First-principles data

Formula & Symmetry & Case & Theory & Result \\
\hline
SrCaSb & I4/mmm & Sn substituting for Sb, 1 in 10 & r²SCAN & lattice constant a 4.886 Å; lattice constant c 17.38 Å; mean distance from the doped site to its 9 nearest neighbours 3.394 Å; change in volume per atom -0.035 % \\
Mg6SnO8 (magnesium tin oxide) & Fm-3m & sulfur at the oxygen position (S_O) (6-fold site), 12.5% S substitution & HSE06 & lattice constant a 8.863 Å; mean distance from the doped site to its 6 nearest neighbours 2.321 Å; change in volume per atom 12.06 % \\